The etch step (*N)2(*NH)Si(OH) + HF(g) → (*N)2SiF(OH)···*NH2 (HF adding across the Si-N back bond (to *NH)) on β-Si3N4(0001) (NH2: 6.0 nm⁻², NH: 6.0 nm⁻²) (1.50 nm² cell) was studied in r2SCAN+rVV10 (remark: not checked against measurements), where its adsorption energy before reaction (negative if bound) equals -0.73 eV and its reaction energy (from the separated reactants to the product) equals 0.33 eV.
Within r2SCAN+rVV10//rev-vdW-DF2, O2* → 2 O* on Cp-precovered Rh(111) (1.3 Cp/nm²) (1.57 nm² cell) (remark: the same calculation in rev-vdW-DF2 missed its lab check on clean surfaces' barriers; the slab's lower magnetic state isn't used) is found to have an activation barrier from the adsorbed reactant of 0.13 eV and a reverse activation barrier from the separately adsorbed products of 2.90 eV.